Calculations on Mg on Si's site in 4H-SiC (P63mc) with r2SCAN yield a (+1/0) charge transition level above the VBM of 0.02 eV, a (0/-1) charge transition level above the VBM of 0.43 eV and a (-1/-2) charge transition level above the VBM of 0.88 eV.
With r2SCAN+rVV10, we obtain for SrCoSi (P4/nmm) a monolayer strain on release from the crystal of 0.0 %, a bulk layer spacing d of 8.96 Å and a minimum interatomic separation between neighbouring layers of 4.49 Å.